Calculated properties

Compound, Symmetry, System, Theory, Remark, Result
SiGe, #40, "(010) facet, hydrogen-terminated film, 11.1 Å thick", PET-MAD-S 1.6 (machine-learned potential), -, surface energy relative to the bulk and H2 molecules 0.645 J/m²
LuNbSe4, #187, "Nb-site Ta, doped at 1 in 4, biaxially strained by -1% in the (0001) plane", vdW-DF-cx, doubtful: it includes the strain energy of another functional's geometry, substitution energy 0.15 eV
Y2Sc3N5, #139, -, MACE-MPA-0 (machine-learned potential), -, volume 13.0 Å³/atom
RuNiAgAl2, I4mm, -, DFT-PBE, -, density of states within about 0.4 eV of the Fermi level 0.520 states/eV per atom
MgCdIn4O8, #216, -, DFT-PBE, -, mean electronic relative permittivity 4.501; long-wavelength refractive index (mean over directions) 2.122; birefringence (extraordinary less ordinary index) 0.000
Ge3CSi12, #146, -, PET-MAD-S 1.6 (machine-learned potential), -, formation energy 0.30 eV/atom
Ga2TeS, #187, -, PET-OMat-S+D3(BJ) (machine-learned potential), -, elastic constant C44 11.52 GPa; Poisson's ratio (Hill average) 0.202
MnFePdNi5, #123, -, DFT-PBEsol, -, volume 11.3 Å³/atom